DFT results

PdAgZn2(110) surface [Fm-3m, no. 225], 8.7 Å thin film
functional: DFT-PBEsol
remark: doubtful
density of states within about 0.2 eV of the Fermi energy: 0.343 states/eV per atom

Cr2GaC(11-20) surface [R-3m, no. 166], 8.5 Å thin film
functional: DFT (r2SCAN)
density of states within about 0.2 eV of the Fermi energy: 0.574 states/eV per atom
spin polarization ratio near the Fermi energy: 19.59 %
highest spin magnetic moment among all atomic sites: 2.965 μ_B

AuSn2Bi [R3m]
functional: DFT (r2SCAN)
density of states within about 0.2 eV of the Fermi energy: 0.558 states/eV per atom
mean Fermi speed: 8.448 10⁵ m/s

HfTaS2Se2 [C2/m, no. 12], nanosheet, 1-layer
functional: r2SCAN+D3(BJ)
density of states within about 0.2 eV of the Fermi energy: 0.386 states/eV per atom

VMnFeAl(110) surface [F-43m, no. 216], 4.0 Å thin film
functional: vdW-DF2
remark: doubtful
density of states within about 0.2 eV of the Fermi energy: 0.865 states/eV per atom
spin polarization ratio near the Fermi energy: -34.62 %
highest spin magnetic moment among all atomic sites: 2.810 μ_B

Ir2AuSi2(101) surface [I4/mmm, no. 139], 6.9 Å thin film
functional: r2SCAN+SOC
density of states within about 0.2 eV of the Fermi energy: 0.368 states/eV per atom

Al2AsSb [R-3m], (010) surface, 9.5 Å film
functional: DFT-PBEsol
remark: doubtful
density of states within about 0.2 eV of the Fermi energy: 0.392 states/eV per atom

SrPt2In2(110) surface [C2/m, no. 12], 12.1 Å thin film
functional: WC
density of states within about 0.2 eV of the Fermi energy: 0.508 states/eV per atom